Computed values

| Crystal | Case | Method | Remark | ²⁵Mg isotropic hyperfine coupling constant [MHz] | Anisotropic ²⁵Mg hyperfine coupling constant b (A∥ = a + 2b) [MHz] |
|---|---|---|---|---|---|
| periclase (MgO) | Li substitutional on Mg adjacent to a Ti substitutional on Mg, charge 0, spin 1/2, about Cs symmetry, nucleus: Mg with 6 O at 2.07 to 2.13 Å, 2.96 Å from the atom with the most spin, mean of 2 alike | r²SCAN on HSE06 geometries | the isotropic part lacks core polarization | -0.58 | -0.15 |
| sapphire (Al₂O₃) | Mg substitutional on Al adjacent to a Zr substitutional on Al, charge -1, spin 1/2, about C1 symmetry, nucleus: Mg with 6 O at 1.92 to 2.13 Å, part of the defect, 2.83 Å from the atom with the most spin | DD-PBE0 on HSE06 geometries | the isotropic part lacks core polarization | 0.18 | -0.21 |
| monoclinic HfO₂ | Mg substitutional on Hf adjacent to a Ti substitutional on Hf, charge -1, spin 1/2, about C1 symmetry, nucleus: Mg with 6 O at 2.09 to 2.28 Å, part of the defect, 2.16 Å from the atom with the most spin | DD-PBE0 on HSE06 geometries | this charge is never the stable one; the isotropic part lacks core polarization | 2.18 | -0.26 |